formula & functional & remark & standard deviation over sites at the top of the valence band of the effective correlation energy U [eV] \\
\hline
self-trapped-hole peroxide center with net charge +2 in amorphous In-Zn mixed oxide ([In]:[Zn] = 1:5) & HSE06 (relaxed in HSE06) & a learned potential made the glass; not checked against measurements, and a related check on crystals missed & 0.18 \\
+2 charge state of the peroxide created when holes self-trap in amorphous 1:3:6 In-Ga-Zn oxide & HSE06 (relaxed in HSE06) & a learned potential made the glass; not checked against measurements, and a related check on crystals missed & 0.40 \\